Zr$_{2}$OS in P6$_{3}$/mmc, hexagonal by DFT-HSE06 → calculated electronic band gap 0.00 eV
GaAl$_{2}$P$_{3}$ in Imm2, orthorhombic by MS2 → calculated electronic band gap 1.96 eV
ZnBiI in Cmcm, orthorhombic by r2SCAN+D3(BJ)-ATM → calculated electronic band gap 0.20 eV
NaTlS in P3m1 by DFT-HSE06 → calculated electronic band gap 2.14 eV